Calculated properties

At the LAK on r²SCAN geometries level, a Zn atom (bonded to 4 O; to 3 O without the defect; 3.00 Å from the defect) at an O vacancy (charge +2; the missing O was bonded to 1 Ga and 2 Zn; nearest metals Ga at 1.8 Å, Zn at 2.6 Å, Zn at 3.0 Å, Zn at 3.3 Å and Zn at 3.5 Å) in amorphous In-Ga-Zn oxide (In:Ga:Zn = 1:3:6) (remark: such values missed their lab check; a learned potential made the glass; includes a lasting rearrangement of the glass) shows a ⁶⁷Zn NQCC (C_Q) of 21.3 MHz.
At the HSE06 hybrid DFT level, an Al atom (bonded to 6 O at 1.91 to 2.01 Å; 1.0 Å into the amorphous Al2O3 from the interface) in a stack of HfO₂ (orthorhombic, (100) orientation) on Al₂O₃ (amorphous) (remark: one small model of the interface) shows a ground-state IAO charge of Al of 1.24 e.
According to DD-PBE0 on HSE06 geometries, Wᵢ in 4H-SiC (4H polytype, charge +3, spin 1/2, about Cs symmetry, nucleus: W with 6 C at 1.98 to 2.48 Å and 5 Si at 2.25 to 2.50 Å, part of the defect and with the most spin) has an integrated spin magnetization in the atom's Voronoi volume of 0.397 electrons.
At the RPBE//rev-vdW-DF2 level, CHCHCHCHCHC* → CHCHCH* + CHCHC* on Si-terminated tetragonal MoSi₂(112) shows an activation barrier relative to the adsorbed reactant of 1.56 eV.